Simulation summary

Compound, Symmetry, Case, Functional, Surface energy [J/m^2]
PdTi₂W, #225, (331) surface, DFT (r2SCAN), 2.6
Pa₂Pt, #69, (131) surface, DFT (r2SCAN), 1.6
Ga₂MoTi₃, #164, (10-10) surface, DFT (PBEsol), 2.4
Mo₄Nb₃Ti₂, #164, (02-23) surface, r²SCAN+rVV10, 3.1
O₆OsSr₂Ta, #12, (20-1) surface, DFT (r2SCAN), 1.5
Lu₂O₆W, #13, (21-1) surface, DFT (r2SCAN), 1.1
Y4Ni3Al16, P4/mmm, "(110) surface, no spin", DFT (r2SCAN), 1.4
cryolite-type F₆GaNa₃, -, (100) surface, DFT (r2SCAN), 0.6